With HSE06, we obtain for B on Si's site next to vanadium (V, which isn't a vacancy) on Si's site in 4H-SiC (P63mc) (4H polytype, charge -1, spin 1/2, on the hexagonal site of Si and the quasi-cubic site of Si, about C1 symmetry, nucleus: V with 4 C at 1.95 to 2.02 Å, part of the defect and with the most spin) a local spin population from Voronoi analysis of 1.024 electrons, a l = 0 projected spin population in the atom's PAW sphere of 0.009 electrons and an atomic d spin population ρ_d (PAW sphere) of 0.996 electrons.
Calculations on the W-Lu pair (WHf–LuHf) in monoclinic hafnium(IV) oxide (charge 0, spin 1/2, about C1 symmetry, nucleus: Hf with 7 O at 2.04 to 2.32 Å, 3.41 Å from the atom with the most spin) with r²SCAN on HSE06 geometries yield a local spin population from Voronoi analysis of 0.010 electrons.